| Formula | Space group | Case | Method | Remark | Anisotropic part (A∥ − A_iso)/2 of the ⁶³Cu hyperfine interaction [MHz] |
|---|---|---|---|---|---|
| m-HfO₂ | - | copper interstitial defect paired with a scandium dopant on a hafnium site (Cuᵢ–Sc_Hf), charge +1, spin 1/2, about C1 symmetry, nucleus: Cu with 4 O at 1.90 to 1.93 Å, 1 Sc at 2.51 Å and 1 Hf at 2.59 Å, part of the defect and with the most spin | DD-PBE0 on HSE06 geometries | transition-metal guests' couplings missed their lab check; the orbital term is left out, and may be large | -255 |
| rutile GeO₂ | - | copper dopant on a germanium site (Cu_Ge), charge -2, spin 1/2, about C2h symmetry, nucleus: Cu with 6 O at 1.95 to 2.05 Å, part of the defect and with the most spin | PBEsol on HSE06 geometries | transition-metal guests' couplings missed their lab check; the orbital term is left out, and may be large | 170 |
| alpha-quartz SiO₂ | P3₂21, no. 154 | copper interstitial defect paired with a sulfur dopant on an oxygen site (Cuᵢ–S_O), charge 0, spin 1/2, about C1 symmetry, nucleus: Cu with 2 O at 2.15 to 2.22 Å, 1 S at 2.22 Å and 1 Si at 2.26 Å, part of the defect and with the most spin | DD-PBE0 on HSE06 geometries | transition-metal guests' couplings missed their lab check; this charge is never the stable one; the orbital term is left out, and may be large | 74.4 |